DFT results

sapphire (Al2O3), Tc_Al center, charge -1, spin 1/2, about C3 symmetry, nucleus: Al with 6 O at 1.84 to 2.02 Å, 2.76 Å from the atom with the most spin, mean of 3 alike; PBEsol on HSE06 geometries (remark: the isotropic part lacks core polarization); isotropic hyperfine parameter a for ²⁷Al: 3.49 MHz; b(²⁷Al) = (A_∥ − A_iso)/2: 0.69 MHz
wurtzite AlN, Ir_Al center, charge -1, spin 3/2, about C3v symmetry, nucleus: Al with 4 N at 1.88 to 1.90 Å, 5.3 Å from the atom with the most spin, mean of 6 alike; hybrid DFT (HSE06) (remark: the isotropic part lacks core polarization); isotropic hyperfine parameter a for ²⁷Al: 1.08 MHz; b(²⁷Al) = (A_∥ − A_iso)/2: 0.16 MHz